Simulation summary

Formula	System	Theory	Remark	Ga 1s binding energy shift in the initial-state approximation, relative to the Ga mean in the pristine film [eV]	Initial-state gallium 1s core-electron binding energy minus that of the same atom without the defect [eV]
InGaZnO4 in a low-density amorphous state at 5.53 g/cm³	Ga atom (bonded to 4 O; 3.50 Å from the defect) at interstitial H (charge -1; as a hydroxyl; nearest metals Zn at 2.3 Å, In at 2.5 Å, In at 2.6 Å, In at 3.0 Å and Ga at 3.5 Å)	DFT (r2SCAN)	not checked against measurements; a learned potential made the glass; metals trap two of the electrons, and in HSE06 such forms are almost never as stable as charge +1; includes a lasting rearrangement of the glass; without the cell's charged background, about 0.2 eV higher per unit of positive charge; with the core hole its sign may differ	-0.53	-0.16